Computed values

hybrid DFT (HSE06) gives C on N's site next to Mg on Al's site in wurtzite AlN (space group P63mc) (charge 0, spin 1, about Cs symmetry, nucleus: Al with 3 N at 1.86 to 1.90 Å and 1 C at 1.95 Å, 1.95 Å from the atom with the most spin) (remark: the ground state is unsure; the isotropic part lacks core polarization) a ²⁷Al principal hyperfine constant Aii (smallest in magnitude) of -22.2 MHz, an aluminum-27 A-tensor principal value ranked second by magnitude of -24.6 MHz and a ²⁷Al principal hyperfine constant Aii (largest in magnitude) of -25.2 MHz.
DFT (r2SCAN) predicts that Ca/Mo-codoped ZrO₂ in the antipolar Pbca phase, 6.25 cation% Ca and 6.25 cation% Mo (stress-free, one quasi-random Zr28Ca2Mo2O64 cell) (remark: not checked against measurements) has a smallest of the three pseudocubic lattice parameters of 5.052 Å, a middle pseudocubic lattice parameter of 5.109 Å and a longest pseudocubic lattice parameter of 5.265 Å.
PBEsol on rescaled r²SCAN geometries predicts that S trapped at a vacancy of C in Mo2C (space group Pbcn) (remark: not checked against measurements; the lowest interstitial has a host atom off its site, which may take a high barrier to reach; in the undisturbed crystal it would dissolve less, bind to vacancies more strongly and perhaps move faster) has a base-10 logarithm of the number of vacancies per host atom needed to bind half of the sulfur atoms at 100 °C of -27.5, a base-10 logarithm of the number of vacancies per host atom needed to bind half of the sulfur atoms at 400 °C of -15.2 and a base-10 logarithm of the number of vacancies per host atom needed to bind half of the sulfur atoms at 800 °C of -9.4.
HSE06 ΔSCF predicts that a Si atom (bonded to 1 Cl at 2.07 Å, 2 Si at 2.36 to 2.43 Å and 1 Ge at 2.41 Å; bonded to the added Cl; 0.5 Å into the Si0.75Ge0.25 from the Si0.75Ge0.25/SiO2 interface at the channel's upper face) at a Si dangling bond (backed by two Si and one Ge) with added Cl (charge 0; 0.5 Å into the amorphous SiO2 from the Si0.75Ge0.25/SiO2 interface at the channel's upper face) in a stack of HfO₂/SiO₂ on s-Si₀.₇₅Ge₀.₂₅(001) (pseudomorphic to Si) (remark: atoms' shifts narrowly missed their lab check; one small model of the interface; the alloy is an ordered stand-in; the frozen core made Si's shifts 12% too large in test molecules) has a shift in the silicon 2p core-electron binding energy from its mean inside the pristine Si₀.₇₅Ge₀.₂₅ of 0.97 eV.
RPBE at r²SCAN's lattice predicts that a nearest-neighbor Oᵢ–Si_Y pair in cubic yttrium oxide (charge +1, C1 symmetry, local vibrational mode: the 2nd highest of 5, mainly a stretch of O-Si) (remark: its lab check passed, but had no case like this) has a harmonic wavenumber ν̃ of 862 cm⁻¹.
r²SCAN+rVV10 predicts that the band of the O-H stretch of OH bonded to two Hf (2 modes per cell) at the reacting site before the step O-H* + RuCp2 → O-Ru(C5H5)* + CpH on hydroxylated monoclinic HfO2(-111), with 2.3 terminal OH and 2.3 bridging OH per nm² (1.3 nm² cell) has a mean internuclear distance r of the bonds taking part in the stretch of 0.965 Å and a k∥ (Cartesian, interatomic, along the bond) of 48.1 eV/Å².
PBEsol on HSE06 geometries gives a nearest-neighbor Si_B–Mg_B pair in h-boron nitride (at the measured lattice, charge +1, spin 1/2, about C1 symmetry, nucleus: N with 2 B at 1.43 to 1.44 Å and 1 Mg at 2.00 Å, with the most spin) an a_iso(¹⁴N) of 32.4 MHz, a nitrogen-14 anisotropic hyperfine parameter (A∥ − a)/2 of 27.5 MHz, a ¹⁴N nuclear quadrupole coupling constant of 2.87 MHz and an integrated spin magnetization in the atom's Voronoi volume of 0.535 electrons.
TASK on r²SCAN geometries predicts that rutile GeO₂:Cl (P42/mnm) with Cl_O on 1.04% of O sites, 7.5×10²⁰ cm⁻³ (periodic array of neutral dopants, at the undoped r2SCAN lattice, no spin-orbit coupling) (remark: not checked against measurements) has a Fermi energy above the conduction band edge for jellium doping of the pure host to the same electron density of 0.836 eV.
rev-vdW-DF2 gives the band of the bend of CH bonded to two C (the 6th highest in wavenumber of 8 such; one mode per cell) at the reacting site after the step O-H* + SiPh(OMe)3 → O-SiPh(OMe)2* + MeOH on hydroxylated (101) face of α-cristobalite SiO₂ with 4.9 OH nm⁻² present as single silanols (1.6 nm² cell) (remark: such values missed their lab check in r2SCAN+rVV10; the product may have lower forms) a band position (harmonic approximation) of 839 cm⁻¹.
DD-r²SCAN gives a nearest-neighbor O_C–Be_C pair in carbon (C) (space group No. 227) (net spin 1 μB at charge +1 and 0 μB at charge 0) (remark: such values missed their lab check) a relaxation energy in charge state +1, from the equilibrium geometry of charge state 0 of 0.30 eV, a Huang–Rhys factor in charge state +1, starting from the geometry of charge state 0 of 2.8, an effective phonon energy ħΩ in charge state +1, along the +1/0 configuration coordinate of 104 meV, a relaxation energy in charge state 0, from the equilibrium geometry of charge state +1 of 0.36 eV, a Huang–Rhys factor in charge state 0, starting from the geometry of charge state +1 of 2.9 and an effective phonon energy ħΩ in charge state 0, along the +1/0 configuration coordinate of 123 meV.
DFT (r2SCAN) predicts that a single interstitial Au atom in a-HfSiO₄ (charge +1, Fermi level at mid-gap, mean over cells' lowest sites) (remark: not checked against measurements; a learned potential made the glass) has a solution energy referenced to bulk Au of 1.67 eV and a formation energy with μ_Au set to the energy of an isolated Au atom of -1.75 eV.
PBE0-D3(BJ)/SMD//B3LYP-D4 predicts that HF₂⁻-mediated Si–N bond breaking in the Si(OH)₃-NHSi(NH₂)₃ cluster model of silicon nitride in water (3 further explicit waters, etchant at 1 mol/L, associative path) (remark: this method missed its lab check; the vibrations don't confirm a saddle) has a ΔG of TS2 vs. separated reactants (Si–N cleavage, 25 °C) of 12.6 kJ mol⁻¹.
DFT (r2SCAN) gives the Na_In defect in c-indium oxide (charge 0, C2 symmetry, atom: the defect's O, with 1 O, 1 Na and 2 In as neighbours) a largest principal self-force constant with all other atoms frozen of 21.0 eV/Å², a self-force constant along the middle principal axis with the rest of the lattice frozen of 7.03 eV/Å² and an on-site force constant along the softest direction (all other atoms fixed) of 7.00 eV/Å².
r²SCAN on HSE06 geometries gives the La_Zr defect in baddeleyite (zirconia) (charge +2, spin 3/2, about C1 symmetry, nucleus: Zr with 7 O at 2.03 to 2.33 Å, 9.43 Å from the atom with the most spin) (remark: a lower, rearranged state exists; the isotropic part is numerically unsure by about 3 MHz; the isotropic part lacks core polarization; in a test radical the isotropic part was over 25% off the all-electron value) a ⁹¹Zr Fermi contact term A_iso of -2.23 MHz.
binary-encounter-Bethe (BEB) theory on G0W0 levels//ωB97X-D3(BJ) predicts that gaseous NClBr2 (name: dibromochloroamine) (remark: this method missed its lab check) has a σ_max (total electron-impact ionization) of 13.6 Å².
r²SCAN+rVV10 predicts that a tetragonal KNbO₃(001) thin film (space group P4mm) with vanadium (001) top and bottom electrodes shorted together (17 cation planes thick, ending in KO, bcc V strained to fit the film, started as one domain, polarity named as it started, planes counted from the interface that the polarization points away from) (remark: not checked against measurements; the electrode is strained by up to 5.8%; the film split into two opposed domains, so its polarization and field are only means) has an out-of-plane polar cation–anion displacement δz in cation plane 7 of 0.07 Å, an out-of-plane polar cation–anion displacement δz in cation plane 8 of 0.08 Å, an out-of-plane polar cation–anion displacement δz in cation plane 9 of 0.04 Å, an out-of-plane polar cation–anion displacement δz in cation plane 10 of 0.01 Å, an out-of-plane polar cation–anion displacement δz in cation plane 11 of -0.02 Å and an out-of-plane polar cation–anion displacement δz in cation plane 12 of -0.08 Å.